DFT results

r2SCAN+rVV10 predicts that a lone Bi adatom on stepped Al(111) at the B step (triangular microfacet) (remark: this method missed its lab check on barriers) has a hopping activation energy on the upper side of the step, on the terrace of 0.158 eV, an energy barrier for hops parallel to the step, at its lower edge of 0.525 eV, a descent saddle-point energy for the hop mechanism, relative to the upper-edge adsorption site of 0.409 eV and an ESB for a descending hop (descent transition state relative to terrace transition state) of 0.086 eV.
r2SCAN meta-GGA gives Ni on Ga's site at the P core of the perfect 60° dislocation in GaP [No. 216] (Burgers vector 1/2⟨110⟩, line along ⟨110⟩, glide plane (111), core structure: glide set, with a 5/7 ring and a single period, one defect per 15.4 Å of line) a nearest-neighbour distance of Ni in the bulk, charge state -1 of 2.27 Å, a Lowdin charge of Ni, bulk defect in charge state -1 of 0.83 e and a Hirshfeld-projected atomic moment of nickel in the bulk for defect charge -1 of 1.23 μB.
r2SCAN meta-GGA gives an O atom (neighbours Ga at 1.82 Å (which has 4 O), Ga at 1.91 Å (5 O), Ga at 1.95 Å (5 O); 3.56 Å from the defect) at an O vacancy holding one H (charge -1; as H on metal; the missing O was bonded to 3 Ga; nearest metals Ga at 1.8 Å, Ga at 1.8 Å, Ga at 2.5 Å, Ga at 3.4 Å and Ga at 3.7 Å) in a-GaZnO (Ga:Zn = 5:1) (remark: such values missed their lab check; a learned potential made the glass; metals trap two of the electrons) a ¹⁷O quadrupole coupling constant (C_Q) of 5.12 MHz and a ηQ of 0.42.
HSE06 on r2SCAN geometries gives an O atom (bonded to 2 In and 1 Ga; 3.09 Å from the defect) at an O vacancy holding two H (charge 0; as two H on metals; the missing O was bonded to 1 In, 1 Ga and 1 Zn; nearest metals Ga at 1.7 Å, Zn at 2.0 Å, In at 2.6 Å, Zn at 3.0 Å and In at 3.6 Å) in amorphous InGaZnO4 of low density (5.24 g/cm³) (remark: such values missed their lab check; a learned potential made the glass; includes a lasting rearrangement of the glass) a ¹⁷O quadrupole coupling constant (C_Q) of 5.61 MHz.
HSE06 hybrid DFT predicts that a Cu-for-Mg substitution (CuMg) in ZnMgSe2 [No. 115] (alloy with an ordered atomic arrangement) (remark: this method missed its lab check on levels) has an E_ZPL (electron capture, initial charge 0) of 1.84 eV, a reorganisation energy λ for electron capture by a centre of charge 0 of 0.25 eV, a mean phonon energy ħω for electron capture at q = 0 of 28 meV, a lower limit of the Huang-Rhys parameter for electron capture at q = 0 of 8.9, a classical activation energy for non-radiative electron capture by a centre of charge 0 of 2.53 eV and an Eem (radiative e⁻ capture, initial charge 0) of 1.59 eV.
harmonic transition-state theory on rev-vdW-DF2 gives CH3NCH2CH(CH3)O(ads) → CH3CHCH2NCH3(ads) + O(ads) on Al/Cu-terminated θ-CuAl2(101) (remark: this method missed its lab check on barriers) a log10(kf/s⁻¹) at 200 °C of 4.6, a log10(kf/s⁻¹) at 300 °C of 6.2 and a log10(kf/s⁻¹) at 400 °C of 7.3.
r2SCAN+rVV10 predicts that a shorted MIM capacitor with a wurtzite AlN(0001) dielectric and W(110) electrodes (8 cation planes thick, bcc W strained to fit the film, abrupt single-domain model, polarized from bottom to top, with one N vacancy in the outermost layer at the bottom interface, one per 42 Å², neutral cell, planes counted from the interface that the polarization points away from) (remark: not checked against measurements) has an average Bader charge of the cations in cation plane 1 of 2.11 e, an average Bader charge of the cations in cation plane 2 of 2.40 e, an average Bader charge of the cations in cation plane 3 of 2.40 e, an average Bader charge of the cations in cation plane 4 of 2.40 e, an average Bader charge of the cations in cation plane 5 of 2.40 e and an average Bader charge of the cations in cation plane 6 of 2.40 e.
r2SCAN meta-GGA gives an O atom (bonded to 4 In; 2.63 Å from the defect) at an O vacancy holding one H (charge -1; as H on metal; the missing O was bonded to 2 In and 2 Zn; nearest metals Zn at 1.9 Å, In at 2.1 Å, In at 2.3 Å, Zn at 2.7 Å and Zn at 3.2 Å) in a-InZnO (In:Zn = 1:2) (remark: not checked against measurements; a learned potential made the glass; it may ionize in a larger cell; metals trap two of the electrons, and in HSE06 such forms are almost never as stable as charge +1; without the cell's charged background, about 0.2 eV higher per unit of positive charge; with the core hole its sign may differ) an initial-state O 1s core-level binding energy shift relative to the O average in the defect-free film of -0.20 eV and a defect-induced initial-state shift in the O 1s binding energy of the same atom of -0.11 eV.
r2SCAN meta-GGA gives Hf solute atom at the [1-10]-axis Σ3 symmetric tilt CSL boundary on the (111) plane of bcc Mo (substituted for Mo where the boundary is most open, one solute atom per 0.69 nm² of grain boundary) (remark: this method missed its lab check) a dopant or impurity segregation energy, bulk Mo substitutional site as zero (negative if trapped) of -0.35 eV.
HISS predicts that H_i near the a-HfO2/a-SiO2 interface (depth of 1.8 Å in amorphous HfO2 from interface 1, 1 O neighbor(s) in charge state +1, 2 Hf neighbor(s) in charge state -1) (remark: one site in one model; its depth differs with its charge; the same calculation in HSE06 missed its lab check) has a defect level (+1/-1) above EV of a-HfO2 of 4.56 eV.
DFT (PBEsol) predicts that polar orthorhombic (Pca21) Hf0.5Zr0.5O2 (clamped to the polar phase's (011) plane at +2% biaxial strain, in its own lowest orientation, one quasi-random Hf16Zr16O64 cell) (remark: not checked against measurements) has a shortest edge length of the pseudo-cubic unit cell of 5.039 Å, a middle pseudocubic lattice parameter of 5.074 Å and a largest of the three pseudocubic cell lengths of 5.347 Å.
ωB97M-V/C-PCM//B3LYP-D4 gives aqueous H2O2 with F⁻ oxidizing the Ge-Ge bond of the germanium model cluster GeH(GeH3)(OH)-GeH3 (+3 explicit H2O, [preassociated etchant] = 1 M, one-step oxidation) (remark: this method missed its lab check) a Gibbs free energy of the reactant complex relative to the separated reactants at 25 °C of 22.9 kJ/mol, an activation Gibbs energy ΔG‡ with respect to separated reactants, 2 Ge–O bonds forming as Ge–Ge and O–O bonds break, with 3 H transfers, 25 °C of 141.0 kJ/mol and a ΔG of the product complex vs. separated reactants (25 °C) of -349.5 kJ/mol.